Calculated properties

compound, space group, system, method, remark, highest phonon wavenumber at q = 0 (without LO–TO splitting) [1/cm]
NbRu₂Cu, "Fm3̄m, cubic", -, PET-MAD-S 1.6 (machine-learned potential), without LO-TO splitting, 201
Ni2B, I4/mcm, +2% biaxial strain in the (001) plane, HSE03, without LO-TO splitting, 424